8H-carborundum (P6₃mc), +3% uniaxial strain along [1-100] by r²SCAN+D3(BJ)-ATM → low-frequency dielectric constant 10; vs measured: unstrained SiC (phase not stated): static permittivity 9.72 (single crystal, infrared Lorentz oscillator parameter)